Simulation summary

We ran PET-MAD-S 1.6 (machine-learned potential) on trigonal NbSiC2 in P3m1, No. 156 and found that its formation energy from the elements is 0.01 eV atom⁻¹.
We ran GGA-PBEsol on trigonal CrTiVN3 in P3m1, No. 156 (remark: doubtful: this method may have relaxed the cell to another structure than the given one) and found that its formation energy from the elements is -1.17 eV atom⁻¹.